compound; space group; case; method; heat of formation [eV atom⁻¹]
CsCd; R-3m, rhombohedral; -; r²SCAN+rVV10; 0.0
Sr2PdAu; Fm-3m; -; DFT (r2SCAN); -0.7
NbOI2; C2; -; r²SCAN+rVV10; -1.5
LaCuGe; P-6m2, hexagonal; -; DFT (r2SCAN); -0.7
Rb2CaHf11N16; P2/m, monoclinic; -; DFT (r2SCAN); -1.7
half-Heusler NaZnAs; -; -; r²SCAN+rVV10; -0.4
CsAs4O6I; P6/mmm; -; vdW-DF3-opt2; -1.4
LaCuBiSb; P4/nmm, tetragonal; -; DFT (r2SCAN); -0.7
K2LiTlCl6; Fm-3m, cubic; -; r²SCAN+rVV10; -1.7
YAgTe2; P-421m; -; r²SCAN+rVV10; -1.1
Ge(SO4)2; P-3, trigonal; -; r²SCAN+D4; -1.4
RbBiF4; P2_1/m, monoclinic; -; DFT (r2SCAN); -2.8
Zr2AlGe; Amm2, orthorhombic; -; DFT (r2SCAN); -0.8
Rh4Hg2B3; Amm2, orthorhombic; treated as non-magnetic; r²SCAN+rVV10; -0.3
Ba3InN; Pm-3m; -; r²SCAN+rVV10; -0.5
double perovskite Ba2MgWO6; Fm-3m; -; DFT (r2SCAN); -3.0
LaPtP; P63/mmc; -; DFT (r2SCAN); -1.6
BaHI; P4/nmm, tetragonal; -; DFT (r2SCAN); -1.4
ZrAu2Hg; Fm-3m, cubic; -; DFT (r2SCAN); -0.4
RaWS4; I-4, tetragonal; -; r²SCAN+rVV10; -1.2
EuIrP; P2_13, cubic; -; DFT (r2SCAN); -1.2
ZnGe3AsF; Imma, orthorhombic; -; DFT (r2SCAN); -0.7
Cs2Nb2O5S; P-1, triclinic; -; r²SCAN+rVV10; -2.5
Ir6P; P4/mmm, tetragonal; -; DFT (PBE); 0.0